First-principles data

RPBE on r2SCAN+rVV10 geometries run on ferroelectric o-phase (Pca21) Hf0.5Zr0.5O2 (001) layer between two grounded W (110) contacts, 8 cation planes thick, ordered alloy, bcc W strained to fit the film, abrupt single-domain model, polarization counted from cubic fluorite, with Y in place of all the outermost cations and 1/2 O removed for each outermost cation at its top interface, polarized away from the top interface (remark: the same calculation in HSE06 missed its lab check) finished: electron SBH at the interface on the tail side of the polarization vector = 2.37 eV, electron Schottky barrier height with polarization pointing toward the interface = 1.73 eV, hole barrier Φ_h at the interface with negative bound polarization charge = 1.79 eV, E_F − E_V at the interface that the polarisation points towards = 2.43 eV
PBEsol with a finer k-mesh on r2SCAN+rVV10 geometries run on shorted capacitor of wurtzite Al0.67Sc0.33N (0001) on Pt(111) and under Al(111), 8 cation planes thick, ordered alloy with zigzag chains of the rarer cation, fcc Pt and fcc Al strained to fit the film, abrupt single-domain model, polarized away from the top interface (remark: the same calculation in HSE06 missed its lab check; an electrode reconstructed) finished: electron SBH at the interface on the tail side of the polarization vector = 0.85 eV, electron Schottky barrier height with polarization pointing toward the interface = 1.93 eV, hole barrier Φ_h at the interface with negative bound polarization charge = 2.13 eV, E_F − E_V at the interface that the polarisation points towards = 1.05 eV
LDA on r2SCAN+rVV10 geometries run on ferroelectric o-phase (Pca21) Hf0.5Zr0.5O2 (001) layer between two grounded Mo (110) contacts, 8 cation planes thick, ordered alloy, bcc Mo strained to fit the film, abrupt single-domain model, polarization counted from cubic fluorite, with 1/6 O added for each outermost cation at its top interface, polarized away from the top interface (remark: the same calculation in HSE06 missed its lab check) finished: electron SBH at the interface on the tail side of the polarization vector = 1.17 eV, electron Schottky barrier height with polarization pointing toward the interface = 1.24 eV, hole barrier Φ_h at the interface with negative bound polarization charge = 2.81 eV, E_F − E_V at the interface that the polarisation points towards = 2.74 eV
PBEsol on r2SCAN+rVV10 geometries run on a shorted capacitor of polar (Pca21) HfO2 (111) between Cu(111) electrodes, 6 cation planes thick, fcc Cu strained to fit the film, abrupt single-domain model, polarization counted from cubic fluorite (remark: the same calculation in HSE06 missed its lab check; the electrode is strained by up to 6.2%; an electrode reconstructed) finished: electron SBH at the interface on the tail side of the polarization vector = 1.64 eV, electron Schottky barrier height with polarization pointing toward the interface = 1.48 eV, hole barrier Φ_h at the interface with negative bound polarization charge = 2.72 eV, E_F − E_V at the interface that the polarisation points towards = 2.87 eV
HSE06 band edges on the r2SCAN+rVV10 line-up run on a shorted capacitor of wurtzite GaN (0001) between Ta(110) electrodes, 8 cation planes thick, bcc Ta strained to fit the film, single domain (remark: this method missed its lab check; an interface reacted; carriers spilled into the film in r2SCAN+rVV10, so barriers and fields reflect a pinned band edge, not the interface; in GaN, electron barriers came out too high and hole barriers too low) finished: electron SBH at the interface on the tail side of the polarization vector = -0.06 eV, electron Schottky barrier height with polarization pointing toward the interface = 1.39 eV, hole barrier Φ_h at the interface with negative bound polarization charge = 3.28 eV, E_F − E_V at the interface that the polarisation points towards = 1.83 eV
HSE06 band edges on the r2SCAN+rVV10 line-up run on a shorted capacitor of tetragonal (P4mm) BaTiO3 (001) between V(001) electrodes, 17 cation planes thick, ending in BaO, bcc V strained to fit the film, abrupt single-domain model, polarity named as it started (remark: this method missed its lab check; the electrode is strained by up to 5.9%; the film lost most of its polarization as it relaxed; carriers spilled into the film in r2SCAN+rVV10, so barriers and fields reflect a pinned band edge, not the interface; rough, as the potential in the film isn't linear) finished: electron SBH at the interface on the tail side of the polarization vector = -0.04 eV, electron Schottky barrier height with polarization pointing toward the interface = -0.06 eV, hole barrier Φ_h at the interface with negative bound polarization charge = 3.30 eV, E_F − E_V at the interface that the polarisation points towards = 3.32 eV
HSE06 band edges on the r2SCAN+rVV10 line-up run on tetragonal BaTiO3(001) thin film (space group P4mm) with platinum (001) top and bottom electrodes shorted together, 17 cation planes thick, ending in BaO, at -1% biaxial strain, fcc Pt strained to fit the film, abrupt single-domain model (remark: this method missed its lab check) finished: electron SBH at the interface on the tail side of the polarization vector = 0.90 eV, electron Schottky barrier height with polarization pointing toward the interface = 1.36 eV, hole barrier Φ_h at the interface with negative bound polarization charge = 2.48 eV, E_F − E_V at the interface that the polarisation points towards = 2.02 eV
PBEsol on r2SCAN+rVV10 geometries run on a shorted capacitor of tetragonal (P4mm) PbTiO3 (001) between Pt(001) electrodes, 17 cation planes thick, ending in PbO, fcc Pt strained to fit the film, single domain, with Ba in place of all the outermost cations at its top interface, polarized away from the top interface (remark: the same calculation in HSE06 missed its lab check; an interface reacted) finished: electron SBH at the interface on the tail side of the polarization vector = 1.27 eV, electron Schottky barrier height with polarization pointing toward the interface = 0.76 eV, hole barrier Φ_h at the interface with negative bound polarization charge = 0.41 eV, E_F − E_V at the interface that the polarisation points towards = 0.92 eV
r2SCAN+rVV10 run on short-circuited SrRuO3/KNbO3/SrRuO3 (001) capacitor with a tetragonal P4mm film and SrO-terminated electrodes, 17 cation planes thick, ending in NbO2, cubic perovskite SrRuO3 strained to fit the film, abrupt single-domain model (remark: the same calculation in HSE06 missed its lab check; carriers spilled into the film in r2SCAN+rVV10, so barriers and fields reflect a pinned band edge, not the interface) finished: electron SBH at the interface on the tail side of the polarization vector = 0.12 eV, electron Schottky barrier height with polarization pointing toward the interface = -0.51 eV, hole barrier Φ_h at the interface with negative bound polarization charge = 1.85 eV, E_F − E_V at the interface that the polarisation points towards = 2.49 eV
HSE06 band edges on the r2SCAN+rVV10 line-up run on a shorted capacitor of polar (Pca21) HfO2 (001) between C-ended TaC(111) electrodes, 8 cation planes thick, rock-salt TaC strained to fit the film, single domain, polarization counted from cubic fluorite (remark: this method missed its lab check; an electrode reconstructed; an interface reacted) finished: electron SBH at the interface on the tail side of the polarization vector = 3.15 eV, electron Schottky barrier height with polarization pointing toward the interface = 3.59 eV, hole barrier Φ_h at the interface with negative bound polarization charge = 3.12 eV, E_F − E_V at the interface that the polarisation points towards = 2.68 eV
RPBE on r2SCAN+rVV10 geometries run on shorted capacitor of wurtzite Al0.67Sc0.33N (0001) on Ti-ended TiN(111) and under Al(111), 8 cation planes thick, ordered alloy with zigzag chains of the rarer cation, rock-salt TiN and fcc Al strained to fit the film, abrupt single-domain model, polarized toward the top interface (remark: the same calculation in HSE06 missed its lab check; the bottom electrode is strained by up to 5.6%) finished: electron SBH at the interface on the tail side of the polarization vector = 0.54 eV, electron Schottky barrier height with polarization pointing toward the interface = 0.96 eV, hole barrier Φ_h at the interface with negative bound polarization charge = 2.44 eV, E_F − E_V at the interface that the polarisation points towards = 2.01 eV
HSE06 band edges on the r2SCAN+rVV10 line-up run on a shorted capacitor of tetragonal (P4mm) KNbO3 (001) between Co-ended CoAl(001) electrodes, 17 cation planes thick, ending in KO, CsCl-type CoAl strained to fit the film, abrupt single-domain model (remark: this method missed its lab check; sensitive to spin; carriers spilled into the film in r2SCAN+rVV10, so barriers and fields reflect a pinned band edge, not the interface) finished: electron SBH at the interface on the tail side of the polarization vector = 0.91 eV, electron Schottky barrier height with polarization pointing toward the interface = 0.14 eV, hole barrier Φ_h at the interface with negative bound polarization charge = 2.00 eV, E_F − E_V at the interface that the polarisation points towards = 2.77 eV
spin-polarized r2SCAN+rVV10 on geometries relaxed without spin run on short-circuited SrIrO3/PbZr0.5Ti0.5O3/SrIrO3 (001) capacitor with a tetragonal P4mm film and SrO-terminated electrodes, 17 cation planes thick, ending in (Zr,Ti)O2, ordered alloy, cubic perovskite SrIrO3 strained to fit the film, abrupt single-domain model (remark: the same calculation in HSE06 missed its lab check; sensitive to spin; a band edge is near the Fermi level in r2SCAN+rVV10, so carriers may spill into the film) finished: electron SBH at the interface on the tail side of the polarization vector = 2.23 eV, electron Schottky barrier height with polarization pointing toward the interface = 0.15 eV, hole barrier Φ_h at the interface with negative bound polarization charge = 0.61 eV, E_F − E_V at the interface that the polarisation points towards = 2.70 eV
PBEsol on r2SCAN+rVV10 geometries run on ferroelectric o-phase (Pca21) ZrO2 (001) layer between two grounded W (110) contacts, 6 cation planes thick, bcc W strained to fit the film, abrupt single-domain model, polarization counted from cubic fluorite (remark: the same calculation in HSE06 missed its lab check; the film is so thin that its interfaces distort its middle) finished: electron SBH at the interface on the tail side of the polarization vector = 1.33 eV, electron Schottky barrier height with polarization pointing toward the interface = 1.46 eV, hole barrier Φ_h at the interface with negative bound polarization charge = 2.56 eV, E_F − E_V at the interface that the polarisation points towards = 2.43 eV
TASK on r2SCAN+rVV10 geometries run on a shorted capacitor of tetragonal (P4mm) KNbO3 (001) between Ru-ended RuAl(001) electrodes, 17 cation planes thick, ending in NbO2, CsCl-type RuAl strained to fit the film, abrupt single-domain model (remark: the same calculation in HSE06 missed its lab check; the electrode is strained by up to 5.8%; sensitive to the k-mesh; carriers spilled into the film in r2SCAN+rVV10, so barriers and fields reflect a pinned band edge, not the interface) finished: electron SBH at the interface on the tail side of the polarization vector = 0.67 eV, electron Schottky barrier height with polarization pointing toward the interface = -0.34 eV, hole barrier Φ_h at the interface with negative bound polarization charge = 1.76 eV, E_F − E_V at the interface that the polarisation points towards = 2.78 eV
PBEsol on r2SCAN+rVV10 geometries run on a shorted capacitor of wurtzite AlN (0001) between W(110) electrodes, 12 cation planes thick, bcc W strained to fit the film, abrupt single-domain model (remark: the same calculation in HSE06 missed its lab check) finished: electron SBH at the interface on the tail side of the polarization vector = 1.67 eV, electron Schottky barrier height with polarization pointing toward the interface = 2.48 eV, hole barrier Φ_h at the interface with negative bound polarization charge = 2.56 eV, E_F − E_V at the interface that the polarisation points towards = 1.75 eV